Compound  Symmetry  System  Method  Remark  Result  experiment
BaPCl  Cc  point defect S(Cl), under -3% of biaxial strain in the (001) plane (on the ordered crystal's own axes), 12.5% S  PBEsol  doubtful  net spin moment of the cell 1 μB  -
Au3Mg2(0001)  P-3m1  11.2 Å film  r2SCAN  doubtful: it includes the strain energy of another functional's geometry  surface energy 0.8 J/m²  -
SrCaZrRuO6  I-4  -  PBEsol  doubtful: the cell and its end members may not have kept one structure  energy of mixing from Sr2ZrRuO6 and Ca2ZrRuO6 in the I4/m structure 4.320 meV/atom  -
WMo2S6  Cm  -  PBE+D3(BJ)  -  lattice constant a 12.15 Å; lattice constant b 3.154 Å; lattice constant c 9.442 Å  -
HgS  -  (110) film, about 12 Å thick  PBEsol  -  ionization potential 5.5 eV  -
CaC2(001)  I4/mmm  6.3 Å film  LDA  -  ionization potential 6.0 eV  -
Ni2InSn  Fm-3m  -  PET-OMAD-S (machine-learned potential)  -  volume 15 Å³ per atom  -
MoSeTe  P63mc  -  PBE0@PBE  -  calculated band gap 1.7 eV  -
K2Y2S3O  Pm  -  PBEsol  -  mean distance from S to its 3 nearest neighbours 2.742 Å; mean distance from O to its 3 nearest neighbours 2.290 Å  -
La2CoNi7Zn2  P-6m2  -  SCAN  -  density of states within about 0.4 eV of the Fermi level 0.762 states/eV per atom; spin polarisation near the Fermi level -35.68 %; largest spin moment on one atom 1.533 μB  -
Mn2P2As3BrCl2  Cm  -  PBE  -  density of states within about 0.4 eV of the Fermi level 0.219 states/eV per atom; spin polarisation near the Fermi level 19.66 %; largest spin moment on one atom 3.903 μB  -
AlB2-type YB2  -  neutral point defect O(i), 24-atom cell, Y-rich  MACE-MPA-0 (machine-learned potential)  -  formation energy -1.9 eV  -
Co2Pd  Immm  -  PW91  -  net magnetic moment 1.3 μB per atom  -
Ge3Si  P63mc  point defect Al(Ge) (next to 1 Ge and 3 Si), under -1.6% of biaxial strain in the (0001) plane, 16.7% Al  PBEsol  -  lattice constant a 3.903 Å; lattice constant c 13.39 Å; mean distance from the doped site to its 4 nearest neighbours 2.466 Å; change in volume per atom 2.414 %  -
NaLuS2  R-3m  point defect K(Na), 1 in 7  HSE06@PBE  -  calculated widest gap near the Fermi level 3.360 eV; calculated gap between filled and empty levels 3.360 eV  -
hexagonal close-packed Pb(0001)  -  14.6 Å film  r2SCAN  doubtful: it includes the strain energy of another functional's geometry  surface energy 0.3 J/m²  Pb (Fm-3m): mean surface energy = 0.56 J/m² (generally measured just below melting point)
Ta3AlCN3  Pmm2  -  LAK  -  density of states within about 0.4 eV of the Fermi level 0.264 states/eV per atom  -
CoNi  R-3m  neutral point defect V(Co), 32-atom cell  r2SCAN  -  density of states within about 0.4 eV of the Fermi level 1.014 states/eV per atom; spin polarisation near the Fermi level -75.12 %; net spin moment of the cell 39.06 μB; largest spin moment on one atom 1.955 μB  -
KNaLi2Se2  P4mm  Br substituting for Se (site 1 of 2), 1 in 8  MACE-MPA-0 (machine-learned potential)  -  substitution energy 0.0 eV  -
CoFe(11-20)  P-6m2  8.7 Å film  MACE-MPA-0 (machine-learned potential)  -  surface energy 2.3 J/m²  -
Bi2TiMoO8  C2  neutral O vacancy (site 2 of 4), 24-atom cell  PBE  doubtful  calculated widest gap near the Fermi level 2.281 eV  -
InGaAl2O6  Cm  neutral Al vacancy (6-fold site), 30-atom cell, from the pure elements  PBE  -  formation energy 11.6 eV  -
AlCl3  C2/m  two-dimensional (2D) nanosheet, 4 layers  r2SCAN+D3(BJ)  -  electron affinity 2.2 eV  -
C  -  B substituting for C in a sheet, 1 in 32  HSE06  doubtful  net spin moment of the cell 0.500 μB; largest spin moment on one atom 0.031 μB  -